Computed values

* Mo (bcc) sigma-5 (210)[001] symmetric tilt boundary containing Ti, one segregated atom for every 0.89 nm² of boundary: r2SCAN (remark: this method missed its lab check) impurity segregation energy from substitutional solution in bulk molybdenum, energetically most favourable site (negative if bound) 0.04 eV